DFT results

2H-AgFeO₂ (P6₃/mmc, hexagonal) / r2SCAN+U (remark: without scattering by spins) / lattice thermal conductivity along a at 300 K by the Boltzmann equation in r2SCAN+U 17.87 W/(m K) / lattice thermal conductivity along b at 300 K by the Boltzmann equation in r2SCAN+U 17.87 W/(m K) / lattice thermal conductivity along c at 300 K by the Boltzmann equation in r2SCAN+U 27.24 W/(m K) / lattice thermal conductivity in its best direction at 300 K by the Boltzmann equation in r2SCAN+U 27.24 W/(m K) / mean lattice thermal conductivity with one isotope of each element at 300 K by the Boltzmann equation in r2SCAN+U 21.19 W/(m K)
CaGa₄O₇ (C2/c, monoclinic) / r2SCAN0, of the electrons alone, at long wavelengths / birefringence 0.036 / refractive index 1.697